Computed values

With r2SCAN on HSE06 geometries, we obtain for the Cu_{Si} defect in diamond cubic Si (Fd-3m) (charge -2, spin 1/2, about Cs symmetry, nucleus: Si with 1 Cu at 2.27 Å and 3 Si at 2.33 to 2.37 Å, 3.61 Å from the atom with the most spin, mean of 2 alike) an atomic spin population (Voronoi partitioning) of 0.067 electrons.